DFT results

compound; method; remark; barrier to pass through the sheet from its physisorption well [eV]
one He atom on free-standing graphene with a trivacancy; HSE06-D3(BJ) on r²SCAN+rVV10 geometries; "r2SCAN+rVV10 missed its lab check on the few such cases measured; assumes that the spin changes freely; partly strain, at r2SCAN+rVV10's lattice constant"; 1.36